DFT results

## perovskite SrTiO3 with 5 Zr for Ti in 8 formula units, one quasi-random cell, stress-free, space group P1, pseudocubic axes a ≤ b ≤ c
LDA results
remark: the same calculation in r2SCAN+rVV10 missed its lab check; the cell is polar, so this may be a frozen ferroelectric's response; omits the quantum motion that keeps real SrTiO3 non-polar
soft-mode frequency along a: 235 cm-1
soft-mode frequency along b: 74 cm-1
soft-mode frequency along c: 69 cm-1
soft-mode share of the ionic permittivity along a: 0.08
soft-mode share of the ionic permittivity along b: 0.14
soft-mode share of the ionic permittivity along c: 0.12

## perovskite SrTiO3 with 1 Bi for Sr and 1 Li for Sr in 4 formula units, lowest arrangement found, stress-free, space group Pm, pseudocubic axes a ≤ b ≤ c
PBEsol results
remark: the same calculation in r2SCAN+rVV10 missed its lab check; the cell is polar, so this may be a frozen ferroelectric's response; omits the quantum motion that keeps real SrTiO3 non-polar
soft-mode frequency along a: 88 cm-1
soft-mode frequency along b: 82 cm-1
soft-mode frequency along c: 82 cm-1
soft-mode share of the ionic permittivity along a: 0.20
soft-mode share of the ionic permittivity along b: 0.21
soft-mode share of the ionic permittivity along c: 0.24